Computed values

Crystal & Symmetry & Case & Functional & Result \\
\hline
WMo$_4$S$_5$Se$_5$ & No. 8 & 2D sheet, 1 monolayer & HSE06+D3(BJ) & calculated E$_g$ (direct) 2.036 eV \\
rhombohedral CrCl$_3$ & No. 148 & chromium-site cadmium, 1/8 substitution & rev-vdW-DF2 & net spin magnetic moment per cell 20 μB; largest on-site spin moment 2.817 μB \\
(001)-oriented ZrRh$_8$Sb$_2$ surface & No. 71 & 6.1 Å thick & SG4 & E$_{vac}$ − E$_F$ 4.7 eV \\
(10$\bar{1}$0)-oriented CaCu$_2$Al surface & No. 194 & 7.3 Å thick & r2SCAN+D3(BJ)-ATM & DOS near E$_F$ (about ±0.2 eV) 0.570 states/eV per atom \\